First-principles data

substitutional Cl on one S site with an adjacent S vacancy on the opposite side of free-standing monolayer 2H-MoS2; rev-vdW-DF2 (remark: not checked against measurements); formation energy of the neutral defect, referenced to Cl2 gas and α-S: 3.40 eV